CH3 adsorbed on the Al-terminated Al3Ti(110) surface pre-covered by 6.4 I nm⁻², simulation cell of 1.4 nm² in the surface plane / rev-vdW-DF2 (remark: an adsorbed state may be short-lived; the layer has a lower arrangement that the search missed) / shortest bond from adsorbate C to surface Al: 2.02 Å / C-H bond length within the adsorbate: 1.10 Å
acac adsorbed on Al-terminated NiAl(100), acac: acetylacetonate / rev-vdW-DF2 / shortest bond from adsorbate C to surface Al: 2.00 Å / shortest bond from adsorbate O to surface Al: 1.82 Å / longest C-C bond length within the adsorbate: 1.57 Å / longest C-O bond length within the adsorbate: 1.55 Å
CH3C(CH)O adsorbed on the Al/Cu-terminated (001) surface of η2-CuAl, indexed with b < c < a / rev-vdW-DF2 / shortest bond from adsorbate C to surface Al: 2.08 Å / shortest bond from adsorbate O to surface Al: 1.82 Å / longest C-H bond length within the adsorbate: 1.10 Å / longest C-C bond length within the adsorbate: 1.50 Å / C-O bond length within the adsorbate: 1.30 Å
adsorbed CH3CNC(CH2)CH2 on θ-CuAl2(101) with mixed Al/Cu termination / rev-vdW-DF2 / shortest bond from adsorbate C to surface Al: 2.03 Å / shortest bond from adsorbate N to surface Al: 2.00 Å / shortest bond from adsorbate N to surface Cu: 2.19 Å / shortest bond from adsorbate C to surface Cu: 2.21 Å / longest C-C bond length within the adsorbate: 1.50 Å / longest C-N bond length within the adsorbate: 1.46 Å